Computed values

formula & space group & method & remark & energy relative to the P63mc phase [meV per atom] \\
\hline
BaO3Pd & No. 194 & WC & doubtful: it includes the strain energy of another functional's geometry & 15.24 \\
rock-salt silicon carbide & - & RPA@r2SCAN & - & 818.1 \\
AsAuCa & No. 189 & DFT (r2SCAN) & doubtful: it includes the strain energy of another functional's geometry & 64.38 \\
AlCTaTi & No. 164 & HSE12s & doubtful: it includes the strain energy of another functional's geometry & 25.63 \\